We ran r2SCAN+rVV10 on nickel on the boron site in zinc-blende boron nitride (sublattice concentration 1/27) and found that its total spin magnetic moment of the cell is 3 μ_B and its highest spin magnetic moment among all atomic sites is 1.560 μ_B.
When a neutral lattice vacancy (site 3 of 4) in orthorhombic elemental phosphorus (space group Amm2, No. 38) (periodic cell with 24 atoms) is calculated with rVV10, the total spin magnetic moment of the cell is 1 μ_B and the highest spin magnetic moment among all atomic sites is 0.254 μ_B.
When germanium on the gallium site in orthorhombic Al4Ga2AsSb5 (space group Pmm2, No. 25) (sublattice concentration 1/8) is calculated with GGA-PBEsol (remark: doubtful), the total spin magnetic moment of the cell is 0.167 μ_B and the highest spin magnetic moment among all atomic sites is 0.019 μ_B.
We ran r²SCAN on substitutional antimony in nickel (sublattice concentration 1/27) (remark: doubtful) and found that its total spin magnetic moment of the cell is 18.06 μ_B.
We ran r²SCAN on a neutral chlorine interstitial defect in triclinic ZnN6 (space group P1, No. 1) (periodic cell with 28 atoms) and found that its total spin magnetic moment of the cell is 1 μ_B and its highest spin magnetic moment among all atomic sites is 0.137 μ_B.
When a neutral missing iodine atom in rhombohedral calcium diiodide (space group R-3m, No. 166) (periodic cell with 36 atoms) is calculated with r2SCAN+rVV10, the total spin magnetic moment of the cell is 1 μ_B and the highest spin magnetic moment among all atomic sites is 0.084 μ_B.
When Ba substituting for La in Sr2LaTaO6 (space group P21/c) (1 in 4) is calculated with r²SCAN, the total spin magnetic moment of the cell is 1 μ_B and the highest spin magnetic moment among all atomic sites is 0.160 μ_B.
We ran r2SCAN+D3(BJ) on a neutral lithium interstitial defect in triclinic AlBr4 (space group P-1, No. 2) (periodic cell with 30 atoms) and found that its total spin magnetic moment of the cell is 1 μ_B and its highest spin magnetic moment among all atomic sites is 0.382 μ_B.
We ran GGA-PBEsol on a neutral missing rubidium atom in hexagonal Rb3OI (space group P63/mmc, No. 194) (periodic cell with 30 atoms) and found that its total spin magnetic moment of the cell is 1 μ_B and its highest spin magnetic moment among all atomic sites is 0.239 μ_B.
We ran r²SCAN on a neutral missing indium atom (site 1 of 3) in monoclinic ordered In0.75Ga0.25S (space group Pm, No. 6) (periodic cell with 32 atoms) and found that its total spin magnetic moment of the cell is 0.998 μ_B and its highest spin magnetic moment among all atomic sites is 0.390 μ_B.
When a neutral Ni-on-S antisite in NiSO4 (space group Cmcm) (36-atom cell) is calculated with r²SCAN (remark: not the ground state; doubtful), the total spin magnetic moment of the cell is 14 μ_B.
When Pb substituting for In (site 1 of 3) in In7Te10 (space group R32) (1 in 14) is calculated with GGA-PBEsol (remark: doubtful: the moment doesn't fit the electron count, so bands are partly filled on this k-mesh), the total spin magnetic moment of the cell is 0.707 μ_B and the highest spin magnetic moment among all atomic sites is 0.072 μ_B.
When selenium on the bismuth site (site 1 of 2) in trigonal ordered Rb1.5K0.5NaBi (space group P3m1, No. 156) (sublattice concentration 1/8) is calculated with r2SCAN+rVV10 (remark: doubtful), the total spin magnetic moment of the cell is 0.250 μ_B and the highest spin magnetic moment among all atomic sites is 0.011 μ_B.
We ran r2SCAN+rVV10 on manganese on the germanium site in tetragonal zirconium orthogermanate (space group I41/a, No. 88) (sublattice concentration 1/4) and found that its total spin magnetic moment of the cell is 3 μ_B and its highest spin magnetic moment among all atomic sites is 2.515 μ_B.
We ran GGA-PBEsol on chromium on the manganese site in tetragonal potassium trifluoromanganate (space group I4/mcm, No. 140) (sublattice concentration 1/8) and found that its total spin magnetic moment of the cell is 1 μ_B and its highest spin magnetic moment among all atomic sites is 4.265 μ_B.
When a neutral silver antisite on the titanium site in orthorhombic TiAg2K2S4 (space group C222, No. 21) (periodic cell with 36 atoms) is calculated with GGA-PBEsol (remark: doubtful: the moment doesn't fit the electron count, so bands are partly filled on this k-mesh), the total spin magnetic moment of the cell is 2.778 μ_B and the highest spin magnetic moment among all atomic sites is 0.314 μ_B.